Formula  Symmetry  Case  Functional  Surface energy σ [J/m^2]
tetragonal Ta-Ru-Al compound TaRu$_{2}$Al  P4/mmm, No. 123  (110)-oriented surface, 8.7 Å thick film  GGA-PBEsol  2.67